With DFT-PBEsol, we obtain for Fe$_{4}$Co$_{2}$PtNi [#38] (uniaxial strain ∥ [100]: -2.4%) an average DOS within approximately ±0.2 eV of the Fermi level of 0.801 states/eV per atom, a spin polarisation in the vicinity of the Fermi level of -57.13 %, a largest local magnetic moment (spin contribution) of 2.688 Bohr magnetons, a strain energy per atom of 4.496 meV/atom and a uniaxial stress σ (positive in tension) of -5.122 GPa.